1. tetragonal HfTa$_{4}$Si$_{3}$ (100) surface (I4/mcm, tetragonal), film 10.0 angstroms in thickness: r2SCAN work function Φ 4.57 eV
2. Cr2Pt6B (Fm-3m), (111) surface, 13.8 Å film: PBEsol work function Φ 5.55 eV
3. BaAuZnGa2 (I-4m2), (100) surface, 6.9 Å film: N12 work function Φ 2.98 eV
4. tetragonal BaZn$_{2}$Sb$_{2}$ (100) surface (P4/nmm, tetragonal), film 5.0 angstroms in thickness: r2SCAN work function Φ 3.94 eV
5. NbW5Mo4 (P4/mmm), (110) surface, 4.5 Å film: PBEsol work function Φ 4.60 eV
6. EuGa4 (I4/mmm), (100) surface, 8.6 Å film: HSE06 work function Φ 4.03 eV
7. tetragonal La$_{3}$Ag$_{2}$Zn (110) surface (P4/mmm, tetragonal), film 7.9 angstroms in thickness: WC work function Φ 2.37 eV
8. Hf3Zr2Ti2N7 (C2/m), (100) surface, 9.8 Å film: PBEsol work function Φ 2.87 eV
9. CaPt4Ge2 (P42/mnm), (001) surface, 9.8 Å film: HSE06 work function Φ 4.42 eV
10. RbCuF3, (100) film, about 12 Å thick: LDA work function Φ 6.40 eV
11. trigonal HgAs$_{2}$ (11$\bar{2}$0) surface (P$\bar{3}$m1, trigonal), film 5.5 angstroms in thickness: optB88-vdW work function Φ 4.27 eV
12. tetragonal NbNiGe (001) surface (I4/mmm, tetragonal), film 19.3 angstroms in thickness: HSEsol work function Φ 3.36 eV
13. tetragonal Mg$_{2}$Au$_{3}$Bi (110) surface (P4/mmm, tetragonal), film 9.4 angstroms in thickness: r²SCAN+SOC work function Φ 4.13 eV
14. tetragonal GeTe$_{2}$ (germanium ditelluride) (I$\bar{4}$2d, tetragonal), (110) face, film 6.2 angstroms in thickness: LDA work function Φ 4.80 eV
15. hexagonal Ru$_{4}$Rh$_{3}$Ni (11$\bar{2}$0) surface (P$\bar{6}$m2, hexagonal), film 6.7 angstroms in thickness: r²SCAN+rVV10 work function Φ 4.47 eV
16. tetragonal Nb$_{8}$Au (110) surface (I4/mmm, tetragonal), film 13.7 angstroms in thickness: HSE06 work function Φ 4.48 eV
17. orthorhombic Hf$_{2}$Ga$_{2}$Al (100) surface (Fdd2, orthorhombic), film 7.0 angstroms in thickness: HSE03 work function Φ 4.00 eV
18. ScRuIn, (10$\bar{1}$0) thin film, around 11 Å in thickness, indices relative to the ordered structure's axes, outermost In exchanged for Si: PBEsol work function Φ 4.21 eV
19. Sn$_{2}$NiF$_{6}$, Cr dopant on a Ni site in a sheet, on 1 of 4 sublattice sites: PBEsol work function Φ 4.72 eV
20. tetragonal MnFePtNi$_{3}$ (110) surface (P4mm, tetragonal), film 7.4 angstroms in thickness: HSE06 work function Φ 4.36 eV
21. ScAu5 (C2/m), (010) surface, 6.1 Å film: MS1 work function Φ 4.57 eV
22. HfZrCN (I-4m2), (100) surface, 11.5 Å film: r²SCAN+SOC (remark: doubtful) work function Φ 2.74 eV
23. tetragonal TaNbC$_{2}$ (001) surface (I4$_{1}$/amd, tetragonal), film 11.1 angstroms in thickness: OFR2 work function Φ 3.61 eV
24. tetragonal Sc$_{4}$Zr$_{5}$ (101) surface (I4/mmm, tetragonal), film 8.1 angstroms in thickness: LDA work function Φ 3.50 eV